First-principles data

Q: What does mBJ give for Cu1 I5 Na4 in R-3m?
A: The theoretical minimum vertical band gap is 2.792 eV.

Q: What does HSE06 give for Hf3ZrS6Se2 in C2/m?
A: The theoretical minimum vertical band gap is 1.385 eV.

Task: estimate the HSE06 result for Cs<sub>2</sub>SiF<sub>6</sub> (cesium hexafluorosilicate) in Fm-3m.
Answer: theoretical minimum vertical band gap 9.394 eV

Task: estimate the SCAN0 result for Sn2PtS3Se3 in P3m1 (+1.6% biaxial strain in the (0001) plane).
Answer: theoretical minimum vertical band gap 2.708 eV

Task: estimate the r2SCAN+D3(BJ)-ATM result for C6H6N2O2 in Pna21.
Answer: theoretical minimum vertical band gap 2.899 eV

Q: What does HSE06 give for Cd1 Ga1 Li1 Se4 Zn1 in I-4?
A: The theoretical minimum vertical band gap is 2.521 eV and the harmonic average of the effective mass of holes over crystal directions is 0.384 mₑ.

Task: estimate the HSE06 result for Be1 Hg3 S2 Se2 in R3m (with the lattice vectors of BeCd<sub>3</sub>S<sub>2</sub>Se<sub>2</sub>).
Answer: theoretical minimum vertical band gap 0.565 eV

Task: estimate the rev-vdW-DF2 result for As1 F4 in P1.
Answer: theoretical minimum vertical band gap 4.661 eV

Q: What does HSE06 give for CuAuAl2S4 in I-4 (at 2 GPa)?
A: The theoretical minimum vertical band gap is 2.658 eV and the harmonic average of the effective mass of holes over crystal directions is 0.929 mₑ.

Q: What does DD-RSH-CAM give for Cs2 Ni1 O6 Te1 in P-3m1 (under 8 GPa pressure)?
A: The theoretical minimum vertical band gap is 5.107 eV.

Q: What does PBEsol give for La3Ag3Bi4 in I-43d?
A: The theoretical minimum vertical band gap is 0.657 eV.

Task: estimate the SCAN0 result for Fe2 Ni1 Pt1 Sn4 V4 in I-4.
Answer: theoretical minimum vertical band gap 2.025 eV

Task: estimate the B3PW91 result for Pb3CdSe2Te2 in R-3m (+0.75% biaxial strain in the (11-20) plane).
Answer: theoretical minimum vertical band gap 1.607 eV

Q: What does HSE06 give for As2 O8 Pb3 in C2/m?
A: The theoretical minimum vertical band gap is 4.548 eV.

Task: estimate the r2SCAN result for CdZn4S2Se3 in R3m (-2.4% biaxial strain in the (0001) plane).
Answer: theoretical minimum vertical band gap 1.736 eV

Task: estimate the HSE06+D3(BJ) result for C<sub>5</sub>H<sub>5</sub>BrNO<sub>4</sub>Re in P-1 (under 3 GPa pressure).
Answer: theoretical minimum vertical band gap 4.112 eV

Task: estimate the DD-RSH-CAM result for C<sub>5</sub>H<sub>12</sub>O<sub>4</sub> in I-4.
Answer: theoretical minimum vertical band gap 9.753 eV

Task: estimate the HSE06 result for YSiO in R-3m.
Answer: theoretical minimum vertical band gap 1.557 eV, harmonic average of the effective mass of holes over crystal directions 0.777 mₑ and median photon energy hν for optical transitions 4.532 eV

Q: What does TASK give for SeO<sub>3</sub> (selenium trioxide) in P-42<sub>1</sub>c?
A: The theoretical minimum vertical band gap is 3.803 eV.

Q: What does rev-vdW-DF2 give for C4 F4 N4 S1 Se3 Sn4 in Pm?
A: The theoretical minimum vertical band gap is 2.775 eV.

Task: estimate the HSE06 result for Co1 Mn1 Sn1 Ti1 in F-43m.
Answer: theoretical minimum vertical band gap 1.360 eV, Voigt–Reuss–Hill shear modulus 133.2 GPa, polycrystalline Young's modulus (Hill) 327.3 GPa, stiffness matrix element C11 368.4 GPa, stiffness matrix element C12 117.3 GPa and stiffness matrix element C44 138.5 GPa

Task: estimate the rev-vdW-DF2 result for Te (tellurium) in P2<sub>1</sub>.
Answer: theoretical minimum vertical band gap 0.210 eV
In the lab, Te (P3121) shows a band gap of 0.33 eV (0 K).

Task: estimate the HSEsol result for AsS2 in P21.
Answer: theoretical minimum vertical band gap 1.794 eV

Task: estimate the r2SCAN result for C<sub>3</sub>H<sub>9</sub>ClSi in P2<sub>1</sub>/m (under +5.4% shear between [001] and [010]).
Answer: theoretical minimum vertical band gap 6.407 eV